Calculated properties

[WC] CsMoSO6 (P312): net spin moment = 0.05 μ_B/atom